YAl3C3 (space group R3m) by DFT-r2SCAN => density ρ 3.88 g/cc, cohesive energy 5.80 eV/atom
dilute solid solution of hafnium in rhodium held at 770 °C and +0.2 GPa by DFT-PBEsol (remark: positive pressure is hydrostatic tension) => energy barrier for exchange 1.03 eV, attempt frequency Γ0 2.86 THz
B in Ge(001) at −1% strain under Cl at Δμ = −0.04 eV by r2SCAN => surface energy γ 0.269 J m⁻², mean surface stress τ 0.0290 N/m, distance in chemical potential to a phase boundary 0.76 eV, E_seg 0.316 eV
HfO2: polar orthorhombic HfO2 with 1 O, 1 Zr and 1 H added, and 1 Hf removed, in charge state −2, structure 6d1573 by DFT-r2SCAN => E − E_start -0.01 eV
LaTh3N5 (space group P3m1) by DFT-HSE06 => theoretical energy gap 1.71 eV
SiO2 in the Theta-1 (TON) structure at 310 K under 1 bar by PBE-D3(BJ) => lattice energy relative to the quartz form 7.45 kJ/mol per T
Li3PO4 (space group P63mc) by r2SCAN+rVV10 => ΔEf -2.60 eV/atom [experiment: Li3PO4 (phase not stated): formation enthalpy -2095.8 kJ/mol (298.15 K)]
βII-Li2ZnSiO4 by DFT-r2SCAN => density ρ 3.54 g/cc, signed distance to the hull of all other phases (positive above) -36 meV per atom, cohesive energy 5.08 eV/atom